Simulation summary

Crystal & Space group & Method & Density [g/cm³] & Energy above competing phases [meV/atom] & Cohesive energy [eV/atom] & States at Fermi level [per eV per atom] \\
\hline
Co1 Cr2 Cu1 Te6 & Cm & r2SCAN+rVV10 & 6.67 & 126 & 3.37 & 0.41 \\